Task: estimate the PET-OMat-S (machine-learned potential) result for Ga3AlP2SbAs (Pm) (2 + 2 superlattice).
Answer: K0 62 GPa

Q: What does PBE+D3(BJ) give for a sheet of S1 Se1 W1 (two stacked monolayers, same orientation, sulfur over hollow sites) (remark: doubtful)?
A: The ionization potential (IP) is 4.25 eV.